Calculated properties

| crystal | space group | method | volume per atom [Å3/atom] |
|---|---|---|---|
| intermetallic Ti8Ni2AgPd | I4/mmm | HSE06 | 15 |